Calculated properties

Within r²SCAN, Hf3Co8Ga (R3m) (remark: the magnetic order is undecided) is found to have a net moment of 0.77 μB/atom. CaNbO4 (P-1) was studied in HSEsol, where its net moment equals 0.00 μB/atom.